Calculated properties

crystal & symmetry & system & theory & density of states within about 0.2 eV of the Fermi level [states/eV per atom] & mean Fermi velocity [10⁵ m/s] \\
\hline
Co$_{2}$P & Fm$\bar{3}$m & biaxially strained by +1.5% in the (001) plane & PBE & 0.530 & 4.825 \\